atomic O on the (2×1)-reconstructed germanium (100) surface whose dimers each carry one OH and one H, with OH always on the same side of the row, coverage 0.78 per nm²; r2SCAN+rVV10 (remark: a bond of the surface opens); shortest bond from adsorbate O to surface Ge 1.79 Å